First-principles data

Compound, System, Theory, Remark, Result
a-HfO2 slab with 6.7 surface OH per nm², "reaction [C7H17NO2Si]H* + Hf(NMe2)4 → [C7H17NO2Si]Hf(NMe2)3* + HNMe2 (Hf(NMe2)4 = tetrakis(dimethylamido)hafnium) at a full inhibitor layer of (3-aminopropyl)triethoxysilane (bound by APTES + H* → SiC7H18NO2* + C2H6O; 1.7 per nm²), 1.19 nm² periodic slab, gas held at 10 Pa", transition-state theory on HSE06-D3(BJ)//r2SCAN+rVV10, not checked against measurements; one patch of a glass that a learned potential made; with estimated vibrations, Arrhenius activation energy of the reaction from the adsorbed state (250 °C) 0.74 eV; log10 of the rate constant of the reaction from the adsorbed state in s⁻¹ (250 °C) 5.0; log10 of the reaction probability per collision (250 °C) -6.6
pristine Cu(111), "reaction HfCl4 → HfCl3* + Cl* at a full inhibitor layer of isopropanol (bound by iPrOH → C3H7O* + ½ H2; 3.4 per nm²), less one molecule per cell,, 1.48 nm² periodic slab, gas held at 10 Pa", transition-state theory on optB88-vdW//r2SCAN+rVV10, "not checked against measurements; a lower path may exist; the product can fall back, so it assumes a further step that takes 1 s; with estimated vibrations", "log10 of the net rate per site in s⁻¹, ignoring competing reactions (150 °C) -5.0; log10 of the net rate per site in s⁻¹, ignoring competing reactions (250 °C) -6.4; log10 of the net rate per site in s⁻¹, ignoring competing reactions (350 °C) -7.3"
pristine Ru(0001), "tricarbonyl(2,3-dimethylbutadiene)ruthenium adsorbed on a full inhibitor layer of butanethiol (bound by BuSH → C4H9S* + ½ H2; 5.7 per nm²), less one molecule per cell,, 1.57 nm² periodic slab model", r2SCAN+rVV10, not checked against measurements, molecular adsorption energy (negative if bound) -0.60 eV
pristine W(110), "reaction C8H20NSi* + H2 → SiMe2(nBu)(NMe2) + H* at a full inhibitor layer of butyl(dimethylamino)dimethylsilane (bound by SiMe2(nBu)(NMe2) → SiC8H20N* + ½ H2; 2.0 per nm²), 1.48 nm² periodic slab, gas held at 10 Pa", transition-state theory on optB88-vdW//r2SCAN+rVV10, r2SCAN+rVV10 missed its lab check on layers' densities and losses, Arrhenius activation energy of desorption of the gaseous product (250 °C) 0.92 eV; log10 of the rate constant of desorption of the gaseous product in s⁻¹ (250 °C) 11.0
amorphous SiO2 with 4.1 OH per nm², "RuO4 adsorbed on a full inhibitor layer of (dimethylamino)dimethyl(octyl)silane (bound by SiMe2(nOct)(NMe2) + H* → SiC10H23* + C2H7N; 2.8 per nm²), less one molecule per cell,, 1.45 nm² cell, gas at 10 Pa", transition-state theory on r2SCAN+rVV10, not checked against measurements; a better pose may have been missed; one patch of a glass that a learned potential made; the reference layer relaxed to a lower form; the slab has a lower form; with estimated vibrations, "log10 of the equilibrium fractional coverage by the intact molecule, ignoring reactions (250 °C) -7.9"
clean (100)-oriented TiN surface, "reaction MoCl5 → MoCl4* + Cl* at a full inhibitor layer of benzoic acid (bound by PhCOOH → C7H5O2* + ½ H2; 5.6 per nm²), less one molecule per cell,, 1.78 nm² periodic slab, gas held at 10 Pa", transition-state theory on rev-vdW-DF2//r2SCAN+rVV10, "not checked against measurements; each molecule is taken to wait as the bound ion; from a constrained structure, not a true saddle; the adsorbed precursor is ionized, so this holds only at about one per cell; the top may be a constrained point on the way into the layer; with estimated vibrations", Arrhenius activation energy of the reaction from the adsorbed state (400 °C) 3.38 eV; log10 of the rate constant of the reaction from the adsorbed state in s⁻¹ (400 °C) -14.1
amorphous Si3N4 with surface densities of 4.3 NH2 and 4.3 NH per nm², "reaction [C2H5S2]* + Ru(tmm)(CO)3 → [C2H5S2]Ru(tmm)(CO)2* + CO (Ru(tmm)(CO)3 = tricarbonyl(trimethylenemethane)ruthenium) at a full inhibitor layer of 1,2-ethanedithiol (bound by ethanedithiol + NH2* → C2H5S2* + NH3; 3.4 per nm²), 1.16 nm² periodic slab, gas held at 10 Pa", transition-state theory on r2SCAN+rVV10, not checked against measurements; an unconfirmed saddle; its edge-sharing tetrahedra may be unusually reactive; one patch of a glass that a learned potential made; the reference layer relaxed to a lower form; the slab has a lower form; with estimated vibrations, log10 of the reverse rate constant in s⁻¹ (250 °C) 3.2; log10 of the reaction probability per collision (250 °C) -16.2
bare Mo(110), "reaction MoO2Cl2 → MoO2Cl* + Cl* at a full inhibitor layer of hexanethiol (bound by HexSH → C6H13S* + ½ H2; 5.9 per nm²), less one molecule per cell,, 1.54 nm² cell", r2SCAN+rVV10, "the inhibitors move aside, over an unknown barrier; the reference layer relaxed to a lower form", Bader charge of the reacting Cl atom at the transition state -0.65 e